DFT results

Compound	Space group	Case	Functional	Crystal density [g/cm^3]	Mean nearest-neighbour distance [angstrom]
Y<sub>2</sub>CBrCl	Cm	R3m order	HSE06+D3	4.412	2.640